Simulation summary

HSE06 hybrid DFT gives an Ag substitutional in Si-I (charge -2, spin 1/2, about C1 symmetry, nucleus: Si with 4 Si at 2.34 to 2.37 Å, 5.92 Å from the atom with the most spin) (remark: the isotropic part lacks core polarization) a smallest-magnitude principal value of the ²⁹Si hyperfine tensor of -13.8 MHz, a ²⁹Si A-tensor principal component of second-largest magnitude of -14.3 MHz and a ²⁹Si principal hyperfine coupling constant of largest magnitude of -21.8 MHz.
HSE06 hybrid DFT predicts that the vacancy–Al complex (V_C–Al_Si) in 4H-SiC (4H polytype, charge -2, spin 1/2, on the hexagonal site of Si and the quasi-cubic site of C, about Cs symmetry, nucleus: Si with 4 C at 1.87 to 1.90 Å, 3.13 Å from the atom with the most spin, mean of 2 alike) (remark: rough, as it's sensitive to the k-mesh; the isotropic part lacks core polarization) has a smallest-magnitude principal value of the ²⁹Si hyperfine tensor of -7.39 MHz, a ²⁹Si A-tensor principal component of second-largest magnitude of -7.92 MHz and a ²⁹Si principal hyperfine coupling constant of largest magnitude of -14.7 MHz.
HSE06 hybrid DFT gives N on Si's site in β-Si3N4 (P63/m) (charge -2, spin 1/2, about C1 symmetry, nucleus: Si with 4 N at 1.73 to 1.78 Å, 2.76 Å from the atom with the most spin) (remark: the isotropic part lacks core polarization) a smallest-magnitude principal value of the ²⁹Si hyperfine tensor of -11.8 MHz, a ²⁹Si A-tensor principal component of second-largest magnitude of -12.7 MHz and a ²⁹Si principal hyperfine coupling constant of largest magnitude of -18.1 MHz.